Simulation summary

We ran GLLB-SC on GaBAs2 (space group R3m) (-0.5% biaxial strain in the (10-10) plane) and found that its calculated smallest direct gap is 0.578 eV.
We ran RS-DDH on RbKS (space group P4/nmm) and found that its calculated smallest direct gap is 4.022 eV.
When CdZn<sub>3</sub>S<sub>2</sub>Se<sub>2</sub> (space group Pm) is calculated with HSE06, the calculated smallest direct gap is 2.409 eV.
We ran HISS+SOC on SeO<sub>2</sub> (space group Aea2) and found that its calculated smallest direct gap is 4.115 eV.
We ran TPSSh on CsLiCdS2 (space group P3m1) and found that its calculated smallest direct gap is 2.472 eV.
When Ta<sub>3</sub>NbCo<sub>4</sub>Ge<sub>4</sub> (space group P-43m) (+1% uniaxial strain along [110]) is calculated with r2SCAN, the calculated smallest direct gap is 1.693 eV.
When In<sub>4</sub>AlSb<sub>3</sub>P<sub>2</sub> (space group Cm) (+0.5% biaxial strain in the (001) plane) is calculated with r2SCAN, the calculated smallest direct gap is 0.417 eV.
When CdBe3Te4 (space group Pmm2) is calculated with GW (G0W0 from HSE06), the calculated smallest direct gap is 2.845 eV.